Compound	Symmetry	Case	Method	Remark	Result
bulk solid Al(NH3)Cl3	-	molecular crystal, space group Pbca, 8 formula units per primitive cell	r2SCAN-D4//rev-vdW-DF2	the same calculation in rev-vdW-DF2 missed its lab check on differences between like compounds; melting and decomposition are ignored	log10 of the vapor pressure in Pa (25 °C) -3.4; log10 of the vapor pressure in Pa (125 °C) 1.1; log10 of the vapor pressure in Pa (175 °C) 2.6; log10 of the vapor pressure in Pa (225 °C) 3.7; sublimation temperature at a vapor pressure of 1 Torr 432 K
amorphous InGaZnO4	-	O vacancy holding two H (charge +1; as two H on metals; the missing O was bonded to 1 Ga and 3 Zn; nearest metals Zn at 1.8 Å, Zn at 1.9 Å, Zn at 2.6 Å, Ga at 3.1 Å and In at 3.4 Å)	LAK on r2SCAN geometries	not checked against measurements; a learned potential made the glass; the structure isn't a minimum in HSE06; this form is never the stable one in HSE06	standard deviation of the whole ESR pattern from In, Ga and H hyperfine splittings 16.2 mT; standard deviation of the whole ESR pattern from In, Ga and H hyperfine splittings (without the nucleus that adds most) 10.2 mT; participation ratio of the spin (as a share of a cell of about 170 atoms) 0.056
zirconium dioxide (ZrO2)	Pca21	magnesium at an interstitial site	r2SCAN with HSE06 band edges + a polaron self-interaction correction	the carriers may be the host's own; a lower state may be missing; a charge may not be stable; such peaks were too low in GaN	emission peak if radiative (hole capture at charge +1) 3.47 eV
3C-SiC (F-43m) containing 1.8×10²¹ cm⁻³ of substitutional Sn_C (3.7% of the C sublattice)	-	periodic array of neutral dopants, at the undoped r2SCAN lattice, no spin-orbit coupling	TASK on r2SCAN geometries	not checked against measurements; the valence band edge is ill-defined	computed mean energy of the lowest impurity band in the gap (above the valence band edge) 0.41 eV; computed bottom of the lowest impurity band in the gap (above the valence band edge) -0.14 eV; computed top of the lowest impurity band in the gap (above the valence band edge) 1.58 eV; filling of the lowest impurity band in the gap 100 %; share on Sn of the lowest impurity band in the gap 36 %; share on Sn's neighbors of the lowest impurity band in the gap 23 %
amorphous In-Ga-Zn oxide (In:Ga:Zn = 1:3:2)	-	O atom (bonded to 2 Ga and 1 Zn; 3.72 Å from the defect) at interstitial H (charge -1; as a hydroxyl; nearest metals Zn at 2.4 Å, In at 2.7 Å, Ga at 2.7 Å, Zn at 2.7 Å and In at 2.8 Å)	DFT-r2SCAN	such values missed their lab check; a learned potential made the glass; metals trap two of the electrons, and in HSE06 such forms are almost never as stable as charge +1; includes a lasting rearrangement of the glass	quadrupole coupling C_Q of ¹⁷O -3.07 MHz; field-gradient asymmetry η 0.47
non-crystalline In–Ga–Zn oxide with [In]:[Ga]:[Zn] = 1:3:6	-	Ga atom (neighbours O at 1.79, 1.82, 1.86 and 1.89 Å; nearest metal Zn at 2.78 Å; 2.76 Å from the defect) at interstitial H (charge 0; as H on metal; nearest metals Zn at 1.8 Å, Ga at 2.8 Å, Zn at 2.9 Å, Zn at 3.0 Å and Zn at 3.2 Å)	LAK on r2SCAN geometries	a learned potential made the glass; the structure isn't a minimum in HSE06; this form is never the stable one in HSE06	net s spin on the atom (in its PAW sphere) -0.001 electrons; net p spin on the atom (in its PAW sphere) -0.003 electrons; net d spin on the atom (in its PAW sphere) -0.001 electrons
dissociative electron attachment to gas-phase SiH3OO producing O2⁻ and SiH3	-	parent molecule: silylperoxyl radical	CCSD(T)//ωB97X-D3(BJ)	not checked against measurements	thermochemical threshold energy at 0 K 1.70 eV
pristine (100)-oriented Si0.5Ge0.5 surface with p(2×2)-ordered asymmetric dimers	-	one impact of a neutral 25 eV Ar atom, incident along the normal, aimed at a point 0.1 Å from the highest atom, which is Ge, on a line that passes 0.09 Å from Ge at the top and 1.84 Å from Ge 1.7 Å below the top, slab at 0 K, at the moment of the greatest force on the projectile	r2SCAN molecular dynamics	one trajectory, not a mean	force on the projectile 56.7 eV/Å; distance from the projectile to the nearest Ge atom 1.49 Å; depth of the projectile (below the host's highest atom, negative above it) -1.34 Å; kinetic energy of the projectile 4.02 eV
MgGa2	Pbam	r2SCAN structure, axes c < a < b	LAK	-	ballistic conductance per area (across the (001) plane) 0.523 ×10¹⁵ S/m²; ballistic conductance per area (across the (100) plane) 0.397 ×10¹⁵ S/m²; ballistic conductance per area (across the (010) plane) 0.272 ×10¹⁵ S/m²; ballistic conductance per area (across the (110) plane) 0.386 ×10¹⁵ S/m²; ballistic conductance per area (across the (101) plane) 0.504 ×10¹⁵ S/m²; ballistic conductance per area (across the (011) plane) 0.517 ×10¹⁵ S/m²
4H-silicon carbide	P63mc	hydrogen-arsenic pair (H_i–As_Si), 4H polytype, charge 0, Cs symmetry, local vibrational mode: the 3rd highest of 3	DFT-r2SCAN	-	share of the mode's kinetic energy (on the defect's H) 0.93; angle of the motion from the c axis (for the defect's H) 89 degrees
Si–Si bond scission by aqueous HF2⁻ in Si(GeH3)2(OH)-SiH3 (SiGe cluster model)	-	3 further explicit waters, etchant at 1 mol/L, associative path	ωB97M-V/SMD//B3LYP-D4	this method missed its lab check; the vibrations don't confirm a saddle	electronic energy of the third transition state relative to the separated reactants (H transfer) 11.5 kJ/mol
RP-structured Sr4Ti3O10	-	(001) film at +3% biaxial strain, space group Aea2, the ideal Ruddlesden-Popper cell's axes a ≤ b, single domain at 0 K and fixed strain	DFT (LDA)	the same calculation in r2SCAN+rVV10 missed its lab check; the Ruddlesden-Popper cell can't hold tilts that may lower it; the cell is polar, so this may be a frozen ferroelectric's response	lowest principal static permittivity 25.3; middle principal static permittivity 45.2; highest principal static permittivity 68.2
Rh(111) with 1.0 F per nm² on its terrace	-	etch step *RhF2 + *F → RhF3(g) (the Rh is an adatom, and takes F from the terrace), 0.99 nm² cell	rev-vdW-DF2//r2SCAN+rVV10	not checked against measurements; its electronic state is in doubt; r2SCAN+rVV10's magnetism here may be an artefact	reaction energy (to the adsorbed products, before desorption) 0.48 eV; reaction energy (to the adsorbed product in its lowest form found) 0.05 eV
non-crystalline SiO2 with 4.1 surface OH groups per square nanometer	-	reaction [C4H12NSi]* + Ru(acac)2(CO)2 → [C4H12NSi]Ru(acac)2(CO)* + CO (Ru(acac)2(CO)2 = bis(acetylacetonato)dicarbonylruthenium) at a full inhibitor layer of bis(dimethylamino)dimethylsilane (bound by SiMe2(NMe2)2 + H* → SiC4H12N* + C2H7N; 2.1 per nm²), less one molecule per cell,, 1.45 nm² cell, gas at 10 Pa	transition-state theory on ωB97M-V//r2SCAN+rVV10	not checked against measurements; one patch of a glass that a learned potential made; the reference layer relaxed to a lower form; the slab has a lower form; with estimated vibrations	log10 of the net rate per site in s⁻¹, ignoring competing reactions (150 °C) -14.0; log10 of the net rate per site in s⁻¹, ignoring competing reactions (250 °C) -11.8; log10 of the net rate per site in s⁻¹, ignoring competing reactions (350 °C) -10.4
gas-phase dissociation CoCp(C2H4)2 → CoCp(C2H4) + C2H4	-	-	r2SCAN-D4//ωB97X-D3(BJ)	not checked against measurements; the double hybrid and the other functionals disagree	bond dissociation energy at 0 K 1.06 eV
layer of atomic titanium adsorbed on silicon-terminated TiSi(210) (cell axes ordered b < c < a)	-	0.97 nm² cell	r2SCAN+rVV10//rev-vdW-DF2	not checked against measurements; lies above a mixture of thinner and denser layers in rev-vdW-DF2	mean formation energy per adsorbate (4.1 per nm², against Ti(s)) 0.68 eV